NbW3S3Se5 (space group P3m1, trigonal), N replacing S (site 1 of 3), sublattice concentration 1/9
functional: r2SCAN+D3(BJ)
density of states within about 0.4 eV of the Fermi level: 0.296 states/eV per atom